[r²SCAN] amorphous InGaZnO4 (cooled at 3 K/ps), O atom (bonded to 3 In and 1 Ga at 1.94 to 2.27 Å), defect-free, quenched sample 1 (remark: such values missed their lab check; a learned potential made the glass): C_Q(¹⁷O) = 2.82 MHz, quadrupolar asymmetry = 0.54